DFT results

Q: What does rev-vdW-DF2 give for an adlayer of PF3 on the Si termination of Mo5Si3(110) (1.01 nm² cell) (remark: not checked against measurements; at best metastable in rev-vdW-DF2)?
A: The average adsorption energy per adsorbate at a coverage of 5.0 nm⁻² (negative if bound) is -0.77 eV.

Task: estimate the r2SCAN+rVV10//rev-vdW-DF2 result for CH3-covered Ru(10-15) (1.35 nm² cell) (remark: at best metastable in rev-vdW-DF2).
Answer: average adsorption energy per adsorbate at a coverage of 11.8 nm⁻² (negative if bound) -1.77 eV